Simulation summary

We ran v2-sregTM on PdAsS in P2$_{1}$3 and found that its density of states N(E) averaged over approximately E$_{F}$ ± 0.4 eV is 0.443 states/eV per atom. When Sn substituting for Pt (site 3 of 3) in Pt3Al in P4/mbm (1 in 24) is calculated with r2SCAN, the density of states N(E) averaged over approximately E$_{F}$ ± 0.4 eV is 0.399 states/eV per atom. We ran r2SCAN+D3(BJ)-ATM+SOC on an In atom occupying a Pd lattice site (site 4 of 4) in Y$_{2}$ZrPd$_{9}$ in P4/mmm (1 out of 18) and found that its density of states N(E) averaged over approximately E$_{F}$ ± 0.4 eV is 0.185 states/eV per atom. We ran HSE06 on the (11$\bar{2}$0) face of SrAuAg$_{2}$ in R3m (thickness t = 9.3 Å) and found that its density of states N(E) averaged over approximately E$_{F}$ ± 0.2 eV is 0.300 states/eV per atom.